Computed values

With r2SCAN, we obtain for GeSiC2 in R3m (-0.5% uniaxial strain along [0001]) (remark: without LO-TO splitting) a highest-frequency Γ mode without LO–TO splitting of 910 cm^-1.
Calculations on cubic Cu₄PtTa in F4̄3m with PET-OMat-S (machine-learned potential) (remark: without LO-TO splitting) yield a highest-frequency Γ mode without LO–TO splitting of 376 cm^-1.